First-principles data

* MgCo2Al3 intermetallic [No. 123], fixed MgRu2Al3 cell: WC magnetic moment 0.18 μB per atom
* Ti3Al2 intermetallic [No. 166]: hybrid DFT (HSE06) (remark: doubtful) magnetic moment 0.31 μB per atom
* CrS2 (chromium disulfide) [No. 205]: DFT (LDA) magnetic moment 0.69 μB per atom
* NaMnCl3 [R-3], +1.5% biaxial strain in the (11-20) plane: DFT (r2SCAN) magnetic moment 1.00 μB per atom
* FeTaO4 (iron orthotantalate) [No. 22]: DFT (r2SCAN) magnetic moment 0.00 μB per atom
* CrN (chromium(III) nitride) [No. 186], fixed MoN cell: DFT-PBEsol (remark: doubtful) magnetic moment 0.05 μB per atom
* Heusler MnIr2Al [No. 225]: DFT (LDA) magnetic moment 1.00 μB per atom
* NaMoCl6 (sodium molybdenum chloride) [No. 148]: sX-LDA magnetic moment 0.12 μB per atom